DFT results

## Mn2CrAl [P4/mmm]
r²SCAN results
unscreened intraband plasma energy: 4.35 eV
minimum Drude plasma frequency over polarization directions: 3.66 eV
lowest bulk plasmon energy: 16.04 eV
fraction of incident sunlight absorbed by an opaque specimen: 46 %
daylight transmittance of a 10 nm film: 26 %
hyperbolic bandwidth: 0.00 eV

## Pd3Se [Cmcm, no. 63]
r²SCAN results
unscreened intraband plasma energy: 3.59 eV
minimum Drude plasma frequency over polarization directions: 3.42 eV
plasmonic FOM (−Re ε/Im ε) at 633 nm: 0.06
fraction of incident sunlight absorbed by an opaque specimen: 40 %
daylight transmittance of a 10 nm film: 23 %
hyperbolic bandwidth: 0.00 eV

## Sr2Pd4Ga3Sn [P-4m2, no. 115]
r²SCAN results
unscreened intraband plasma energy: 4.67 eV
minimum Drude plasma frequency over polarization directions: 3.41 eV
lowest bulk plasmon energy: 11.71 eV
plasmonic FOM (−Re ε/Im ε) at 633 nm: 1.4
fraction of incident sunlight absorbed by an opaque specimen: 28 %
daylight transmittance of a 10 nm film: 41 %

## Co2TiGe [Fm-3m, no. 225]
r²SCAN results
unscreened intraband plasma energy: 2.95 eV
fraction of incident sunlight absorbed by an opaque specimen: 52 %
daylight transmittance of a 10 nm film: 16 %
absorptive part ε2 of the interband dielectric function averaged from 800 to 2500 nm: 8.4